Compound; Space group; System; Functional; Remark; Substitution energy E_sub [eV]
TiV5Sb2; #115; In_Sb, 1 in 8; PET-OMat-S (machine-learned potential); -; 1.4
ordered Cs1.5K0.5S; #115; O_S, 1 in 8; HSE06; -; 0.8
corundum-type Ti2O3; R-3c; Si substituting for O, 1 in 24; PBEsol; -; 8.7
SrCo2Al9; #191; Au_Co, 1 in 4; HSE06; -; 1.4
β-Nb2C; P-31m; Ce substituting for Nb, 1 in 18; SevenNet-l3i5 (machine-learned potential); -; 0.9
Ta3WS7Se; Cm; I substituting for S (site 6 of 7), 1 in 21; rVV10; -; 0.5
La2Pt2Pd4B; #139; Zn_Pt, 1 in 8; r2SCAN; -; 2.0
Ba2CdH6; #139; Zn_Cd, 1 in 5; r2SCAN; -; -0.4
HfZr4TiN6; #156; Mo_Zr (site 1 of 4), 1 in 16; optB88-vdW; doubtful: it includes the strain energy of another functional's geometry; 3.2
AgCuIn4; Fmmm; Li substituting for Cu, 1 in 4; HSE06; doubtful: it includes the strain energy of another functional's geometry; -0.4
B20 CoSi; -; Fe_Si, 1 in 16; LDA; doubtful: it includes the strain energy of another functional's geometry; 2.1
Ba2Au4AgSi3; #21; Ge_Si (5-fold site), 1 in 9; HSE06; -; -0.2